First-principles data

Within r²SCAN-D4//rev-vdW-DF2, the sublimation 1/3 Zn3(C5H12N3)3(Et)3(s) → ZnC7H17N3(g) (C5H12N3 has SMILES CN(C)C(=[N-])N(C)C) (molecular crystal, SG P-1, 2 f.u./primitive cell) (remark: the same calculation in rev-vdW-DF2 missed its lab check on differences between like compounds) is found to have a static sublimation energy without vibrational contributions of 154.1 kJ mol⁻¹ and a subl. enthalpy (298 K, ΔE_static − 2RT approximation) of 149.1 kJ mol⁻¹.

Within r²SCAN-D4//ωB97X-D3(BJ), the reactant complex of the gas-phase abstraction Rh(EtCp)(CO)2 + Cl → Rh(cyclo[C(CH2CH2)CHCHCHCH])(CO)2 + HCl (spin-1/2 state) (remark: not checked against measurements) is found to have a ΔH_298 with respect to the isolated reactants of -153.5 kJ mol⁻¹.

A Zn atom (bonded to 5 O; 2.78 Å from the defect) at interstitial H (charge +1; as a hydroxyl; nearest metals Zn at 2.4 Å, Zn at 2.5 Å, Zn at 2.6 Å, Zn at 2.8 Å and Zn at 2.8 Å) in non-crystalline Ga-Zn oxide of metal composition Ga:Zn = 1:5 was studied in HSE06 on r²SCAN geometries (remark: such values missed their lab check; a learned potential made the glass), where its ⁶⁷Zn C_Q equals -27.1 MHz.

Within HSE06, an Ag atom occupying a Zn lattice site complexed with a N atom occupying an O lattice site (Ag_Zn–N_O) in zinc monoxide (ZnO) (lowest-energy structure taken separately for each charge) (remark: not checked against measurements) is found to have an E(-1/0) - E_VBM of 1.29 eV, a pressure coefficient of ε(0/-1) − EV of 1 meV/GPa and a ∂(E_CBM − ε(0/-1))/∂P of 15 meV/GPa.